DFT results

An O atom (bonded to 3 Ga; 3.38 Å from the defect) at an O vacancy (charge 0; the missing O was bonded to 1 In, 1 Ga and 2 Zn; nearest metals Zn at 1.8 Å, Ga at 1.9 Å, In at 2.0 Å, Zn at 2.5 Å and Zn at 3.7 Å) in amorphous InGaZnO4 (cooled at 270 K/ps) was studied in r2SCAN (remark: such values missed their lab check; a learned potential made the glass), where its ¹⁷O quadrupole coupling C_Q (eQV_zz/h) equals 4.72 MHz and its EFG asymmetry parameter η equals 0.50. Within HSE06 on r2SCAN geometries, an O atom (bonded to 3 In and 1 Zn; 3.71 Å from the defect) at interstitial H (charge +1; as a hydroxyl; nearest metals In at 2.6 Å, Zn at 2.6 Å, In at 2.7 Å, In at 3.1 Å and In at 3.2 Å) in amorphous In-Zn mixed oxide with a molar In-to-Zn ratio of 2:1 (remark: such values missed their lab check; a learned potential made the glass; includes a lasting rearrangement of the glass) is found to have a ¹⁷O quadrupole coupling C_Q (eQV_zz/h) of -3.48 MHz.